Calculated properties

Formula & Case & Method & Remark & Result \\
\hline
gaseous SiF3(OSiMe3) & name: trifluoro(trimethylsiloxy)silane & binary-encounter-Bethe (BEB) theory on Hartree-Fock orbitals with an ωB97M-V threshold & not checked against measurements & total electron-impact ionization cross section at 12 eV 0.249 Å²; total electron-impact ionization cross section at 15 eV 0.946 Å²; total electron-impact ionization cross section at 20 eV 3.84 Å²; total electron-impact ionization cross section at 30 eV 9.44 Å²; total electron-impact ionization cross section at 50 eV 14.8 Å²; total electron-impact ionization cross section at 70 eV 16.5 Å² \\
Y in place of Zr paired with a vacancy of O at the 180° domain wall on (100) in polar orthorhombic (Pca21) ZrO2 & with the tetragonal pattern reversed and the polar layers in register, charge +1, defect at (0, 0, 0) and (0.25, -0.25, -0.25) of the non-polar parent's cell, 3-fold O site, one defect per 51 Å² of wall & PBEsol on r2SCAN+rVV10 geometries & not checked against measurements; the wall slides freely from some places; the wall is held partway through a step, so it depends on the defects' spacing; uncorrected for its images' field, which can attract the wall & binding energy to the wall (positive if they attract) 0.829 eV \\
SiH3Cl on amorphous SiO2 with 4.1 OH/nm² & coverage 0.69 × 10¹⁴ cm⁻², molecular state & RPBE-D3//r2SCAN+rVV10 & the same calculation in r2SCAN+rVV10 missed its lab check; one small patch, and a learned potential made the glass; the surface is metastable, as it has a lower form & adsorption energy (negative if bound) -0.54 eV \\
gas-phase dissociative ionization e⁻ + i-Si4H10 → SiH(SiH3)2 + SiH3⁺ + 2 e⁻ & - & CCSD(T)//ωB97X-D3(BJ) & not checked against measurements & thermochemical threshold energy at 0 K 11.24 eV \\
HCHO* dissociation to CH2* and O* on the Ru(0001) surface with 1.9 preadsorbed EtCp ligands per nm² & 1.59 nm² surface supercell & rev-vdW-DF2 & this method missed its lab check on clean surfaces' barriers; any barrier to entering the layer is left out & energy of the transition state relative to the gas-phase reactant -0.40 eV \\
RuO4 on hydroxylated monoclinic ZrO2(-111) with 4.5 bridging OH per nm² & coverage 0.75 × 10¹⁴ cm⁻², molecular state & r2SCAN+rVV10 & not checked against measurements; a bond of the surface opens & adsorption energy (negative if bound) -1.44 eV \\
pre-reaction complex of the gas-phase ligand exchange Co(CH2CHCH2)(CO)3 + AlCl3 → CoCl(CO)3 + Al(CH2CHCH2)Cl2 & singlet state & r2SCAN-D4//ωB97X-D3(BJ) & not checked against measurements & enthalpy at 298 K relative to the separated reactants -57.9 kJ/mol \\
c-silicon & substitutional vanadium dopant, charge -1, spin 1, about Td symmetry, nucleus: Si with 4 Si at 2.35 to 2.36 Å, 5.95 Å from the atom with the most spin, mean of 12 alike & DD-PBE0 on HSE06 geometries & - & net spin on the atom (in its Voronoi cell) -0.002 electrons \\
amorphous In-Ga-Zn oxide (In:Ga:Zn = 3:1:1) & Ga atom (bonded to 5 O; 3.70 Å from the defect) at an O vacancy holding one H (charge +1; as H on metal; the missing O was bonded to 1 In and 3 Zn; nearest metals Zn at 2.0 Å, Zn at 2.1 Å, Zn at 2.4 Å, In at 2.5 Å and In at 3.0 Å) & r2SCAN & not checked against measurements; a learned potential made the glass; without the cell's charged background, about 0.2 eV higher per unit of positive charge; with the core hole its sign may differ & initial-state Ga 1s binding-energy shift (relative to its element's mean in the defect-free film) -0.18 eV; initial-state Ga 1s binding-energy shift (relative to the same atom without the defect) 0.06 eV \\
gaseous SiF(NH2)3 & name: triaminofluorosilane & ωB97M-V without VV10//ωB97X-D3(BJ) & - & dipole moment 2.15 D \\
Σ5 (210)[001] symmetric tilt CSL boundary of an L1_2 Al3Sc bicrystal with oxygen in interstitial boundary sites & areal solute density 0.89 atoms/nm² & r2SCAN & not checked against measurements & segregation energy from the same sort of site in bulk Al3Sc (negative if bound) (most stable site) -0.72 eV \\
amorphous In-Ga-Zn oxide (In:Ga:Zn = 1:3:6) & Zn atom (bonded to 4 O; 2.94 Å from the defect) at an O vacancy (charge +2; the missing O was bonded to 1 In and 2 Zn; nearest metals In at 2.3 Å, Zn at 2.6 Å, Zn at 2.9 Å, Zn at 2.9 Å and Zn at 3.1 Å) & LAK on r2SCAN geometries & such values missed their lab check; a learned potential made the glass & quadrupole coupling C_Q of ⁶⁷Zn -15.7 MHz \\
N on O's site in amorphous In-Ga-Zn oxide (In:Ga:Zn = 1:3:2) & at an O site originally bonded to Ga at 1.82 Å, Zn at 1.99 Å, Zn at 2.00 Å, Zn at 2.02 Å, Fermi level at the conduction band minimum, against ½N2 and ½O2 & HSE06 & a learned potential made the glass; not checked against measurements, and a related check on crystals missed; one site in one model & formation energy (charge +1) 6.10 eV; formation energy (charge -1) 3.61 eV \\
gas-phase dissociative ionization e⁻ + ZnEt(SH) → ZnEt + SH⁺ + 2 e⁻ & - & PBE0-D3(BJ)//ωB97X-D3(BJ) & not checked against measurements & thermochemical threshold energy at 0 K 13.95 eV \\
amorphous In-Ga-Zn oxide (In:Ga:Zn = 3:2:1) & Zn atom (bonded to 4 O; 3.84 Å from the defect) at an O vacancy holding one H (charge +1; as H on metal; the missing O was bonded to 2 In and 2 Ga; nearest metals Ga at 2.1 Å, In at 2.2 Å, In at 2.2 Å, Ga at 2.4 Å and In at 3.5 Å) & LAK on r2SCAN geometries & such values missed their lab check; a learned potential made the glass & quadrupole coupling C_Q of ⁶⁷Zn 18.8 MHz \\
Ge(100)-(2×1), with one H on each dimer atom & band of the C-H stretch of CH3 bonded to N (the lower in wavenumber of 2 such; 2 modes per cell) at the reacting site after the step Ge-H* + SiMe3(NMe2) → Ge-NMe2* + SiHMe3, 1.3 nm² cell & rev-vdW-DF2 & the product may have lower forms & mean length of the stretching bonds 1.113 Å \\